First-principles data

BaLa₂Ga₃ (space group P4/mmm, no. 123) by MACE-MPA-0 (machine-learned potential) (remark: without LO-TO splitting) => top zone-centre optical mode 117 cm^-1
Sn₆SiO₈ (space group F4̄3m, no. 216), P = 10 GPa by MACE-MPA-0 (machine-learned potential) (remark: without LO-TO splitting) => top zone-centre optical mode 866 cm^-1